{"compound": "tetragonal Sr4As2O (001) covered by trigonal La2O3 (0001)", "method": "r²SCAN+rVV10", "separation work [J m-2]": 0.870, "shortest interatomic distance across the interface [Å]": 2.40, "interface dipole potential step ΔV [eV]": -0.428}
{"compound": "cubic GaP (110) covered by cubic NiAl (110)", "method": "r²SCAN+rVV10", "remark": "this method failed a lab check: work of separation", "separation work [J m-2]": 1.52}
{"compound": "I-42m Ag2ZnSnS4(001) on F-43m ZnS(100)", "method": "r²SCAN+rVV10", "separation work [J m-2]": 1.24, "shortest interatomic distance across the interface [Å]": 2.43, "interface dipole potential step ΔV [eV]": -1.15}
{"compound": "rhombohedral KLaO2 (0001) covered by fcc Ag (111)", "method": "r²SCAN+rVV10", "remark": "this method failed a lab check: work of separation", "separation work [J m-2]": 0.370}
{"compound": "P2/c ZnWO4(010) on R-3c AlF3(01-12)", "method": "r²SCAN+rVV10", "separation work [J m-2]": 0.999, "shortest interatomic distance across the interface [Å]": 1.88, "interface dipole potential step ΔV [eV]": -2.99}
{"compound": "Fm-3m Cs2TeCl6(100) on P42/mnm SnO2(110)", "method": "r²SCAN+rVV10", "separation work [J m-2]": 0.337, "shortest interatomic distance across the interface [Å]": 2.43, "interface dipole potential step ΔV [eV]": -1.81}
{"compound": "Fm-3m Ag(111) on C2/c SrSiO3(10-1)", "method": "r²SCAN+rVV10", "remark": "this method failed a lab check: work of separation", "separation work [J m-2]": 0.574}
{"compound": "orthorhombic Ba3P4 (110) covered by tetragonal GeO2 (110)", "method": "r²SCAN+rVV10", "separation work [J m-2]": 1.10, "shortest interatomic distance across the interface [Å]": 2.59}
{"compound": "cubic antiperovskite Ca3PN (100) covered by fcc Al (111), lattice match 4", "method": "r²SCAN+rVV10", "remark": "this method failed a lab check: work of separation", "separation work [J m-2]": 1.41}
{"compound": "Ia-3 Lu2O3(100) on Pa-3 MgTe2(100)", "method": "r²SCAN+rVV10", "separation work [J m-2]": 1.20, "shortest interatomic distance across the interface [Å]": 1.86, "interface dipole potential step ΔV [eV]": 0.190}
{"compound": "P213 CoSi(111) on P63/mmc MoS2(0001)", "method": "r²SCAN+rVV10", "remark": "this method failed a lab check: work of separation", "separation work [J m-2]": 1.51}
{"compound": "hexagonal Ru (0001) covered by tetragonal Zr9S2 (001)", "method": "r²SCAN+rVV10", "separation work [J m-2]": 4.43, "shortest interatomic distance across the interface [Å]": 2.33, "contact potential difference (CPD) [eV]": -1.48}
{"compound": "cubic MgS (100) covered by X1-La2SiO5 (100)", "method": "r²SCAN+rVV10", "separation work [J m-2]": 0.902, "shortest interatomic distance across the interface [Å]": 2.01, "interface dipole potential step ΔV [eV]": -1.62}
{"compound": "I41/amd Sn(100) on Pm-3m MgAg(110)", "method": "r²SCAN+rVV10", "separation work [J m-2]": 1.32, "shortest interatomic distance across the interface [Å]": 2.81, "contact potential difference (CPD) [eV]": 0.0320}
{"compound": "Nb (110) in contact with rutile-type MgF2 (100)", "method": "r²SCAN+rVV10", "remark": "this method failed a lab check: a work of adhesion's change between two substrates", "ideal work of separation (W_sep) [J m-2]": 0.670, "work of adhesion Wad (at most 2γ_metal) [J m-2]": 0.667, "contact angle (CA) [°]": 137}
{"compound": "tetragonal InGaP2 (112) [zincblende (110)] covered by rutile IrO2 (100)", "method": "r²SCAN+rVV10", "remark": "this method failed a lab check: work of separation", "separation work [J m-2]": 2.46}
{"compound": "cubic Tl2PtCl6 (110) covered by cubic Si (100), lattice match 3", "method": "r²SCAN+rVV10", "separation work [J m-2]": 1.05, "shortest interatomic distance across the interface [Å]": 2.08, "interface dipole potential step ΔV [eV]": -0.373}
{"compound": "perovskite CaSnO3 (010) covered by cubic PtP2 (100)", "method": "r²SCAN+rVV10", "separation work [J m-2]": 2.11, "shortest interatomic distance across the interface [Å]": 1.62, "interface dipole potential step ΔV [eV]": 1.04}
{"compound": "CsCl-type PrCd (110) covered by hexagonal Sm (0001), lattice match 4", "method": "r²SCAN+rVV10", "separation work [J m-2]": 1.92, "shortest interatomic distance across the interface [Å]": 3.07, "contact potential difference (CPD) [eV]": -0.0536}
{"compound": "rhombohedral Cs2O (0001) covered by trigonal La2O3 (01-11)", "method": "r²SCAN+rVV10", "separation work [J m-2]": 0.279, "shortest interatomic distance across the interface [Å]": 3.29, "interface dipole potential step ΔV [eV]": 0.460}
{"compound": "Cu (111) in contact with rock salt-type VN (001)", "method": "r²SCAN+rVV10", "ideal work of separation (W_sep) [J m-2]": 1.78, "work of adhesion Wad (at most 2γ_metal) [J m-2]": 1.78, "contact angle (CA) [°]": 92.4, "interface spacing [Å]": 2.22}
{"compound": "rhombohedral RbTmO2 (10-11) covered by cubic ZnSe (110)", "method": "r²SCAN+rVV10", "separation work [J m-2]": 0.745, "shortest interatomic distance across the interface [Å]": 1.88, "interface dipole potential step ΔV [eV]": 3.09}
{"compound": "tetragonal WSi2 (001) covered by tetragonal Ni3P (110)", "method": "r²SCAN+rVV10", "separation work [J m-2]": 3.17, "shortest interatomic distance across the interface [Å]": 2.17, "contact potential difference (CPD) [eV]": 0.252}
{"compound": "TiSi2 (010) (Fddd) covered by tetragonal FeNi (101)", "method": "r²SCAN+rVV10", "separation work [J m-2]": 3.80, "shortest interatomic distance across the interface [Å]": 2.24, "contact potential difference (CPD) [eV]": 0.517}